First-principles data

r2SCAN predicts that In2Al2P3As (P1) (biaxially strained by +0.5% in the ordered crystal's own (001) plane) has a calculated max. energy gap near EF of 1.900 eV and a calculated energy gap between occupied and unoccupied states of 1.900 eV.
HSEsol gives a neutral S-on-Se antisite (S_Se) (site 1 of 3) in In2Ga2SSe3 (P3m1) (biaxial ε∥ = -0.5% on (0001), 32 atoms/cell) a calculated max. energy gap near EF of 1.317 eV and a calculated energy gap between occupied and unoccupied states of 1.317 eV.
PBEsol predicts that S substituting for N (site 1 of 8) in Si5GeN8 (Pm) (1 in 16) has a calculated max. energy gap near EF of 2.165 eV and a calculated energy gap between occupied and unoccupied states of 0.000 eV.
HSE06 predicts that a N dopant on an O site (N_O) (site 2 of 3) in Mg3Zn2HgO6 (C2) (1 in every 18 substituted) (remark: doubtful) has a calculated max. energy gap near EF of 1.816 eV.